DFT results

Within r²SCAN on r²SCAN+rVV10 geometries, the adsorbed product of the step Hf(NMe2)4 → Hf(NMe2)3* + NMe2* on clean (010) surface of β-Ga2O3 (θ = 0.73 nm⁻²) (remark: the surface is metastable, as it has a lower form; the product may have lower forms) is found to have a ΔE_vac (adsorbate-covered minus adsorbate-free surface) of -1.55 eV. Reacted Al(NMe2)3 (turned into C6H19AlN3 (with H from the slab, on Hf and O)) on a-HfO2 functionalized with OH at 6.7 groups/nm² (θ = 0.84 nm⁻²) was studied in r²SCAN on r²SCAN+rVV10 geometries (remark: one small patch, and a learned potential made the glass; other products may be lower), where its ΔE_vac (adsorbate-covered minus adsorbate-free surface) equals -0.85 eV. Within r²SCAN on r²SCAN+rVV10 geometries, intact adsorbed H2Se on clean α-Al2O3(0001) surface (θ = 0.73 nm⁻²) (remark: at best metastable, as a reacted form is lower) is found to have a ΔE_vac (adsorbate-covered minus adsorbate-free surface) of -0.28 eV. Within r²SCAN on r²SCAN+rVV10 geometries, the adsorbed product of the step O-H* + O-AlBr2* → (O)2AlBr* + HBr (earlier: AlBr3 monomer binds at O-H and loses Br as HBr) on amorphous SiO2 with 4.1 OH per nm² (coverage 0.69 per nm²) (remark: one small patch, and a learned potential made the glass; the surface is metastable, as it has a lower form; the product may have lower forms) is found to have a ΔE_vac (adsorbate-covered minus adsorbate-free surface) of 0.40 eV. The adsorbed product of the step O-H* + O-Ta(NtBu)(NEt2)2* → (O)2Ta(NtBu)(NEt2)* + HNEt2 (earlier: Ta(NtBu)(NEt2)3 binds at O-H and loses NEt2 as HNEt2) on a-InGaZnO4 functionalized with OH at 6.9 groups/nm² (θ = 0.86 nm⁻²) was studied in r²SCAN on r²SCAN+rVV10 geometries (remark: one small patch, and a learned potential made the glass; the surface is metastable, as it has a lower form; the product may have lower forms), where its ΔE_vac (adsorbate-covered minus adsorbate-free surface) equals 0.28 eV. Intact adsorbed GaMe3 on bare, unpassivated (-111) surface of the monoclinic polymorph of ZrO2 (θ = 0.75 nm⁻²) was studied in r²SCAN on r²SCAN+rVV10 geometries, where its ΔE_vac (adsorbate-covered minus adsorbate-free surface) equals -0.10 eV.